DFT results

According to r2SCAN, monoclinic KCu3Te2 in C2/m has a theoretical lowest direct bandgap of 0.67 eV.